When Te substituting for Cl (8-fold site) in Cs6OCl4 (space group R-3c) (1 in 16) is calculated with r²SCAN (remark: doubtful: it includes the strain energy of another functional's geometry), the energy of substitution is 2.99 eV.

When the (0001) facet of Pt$_{2}$Si$_{3}$ (space group #194) (12.0 Å thick) is calculated with PBEsol, the surface energy is 1.32 J m-2.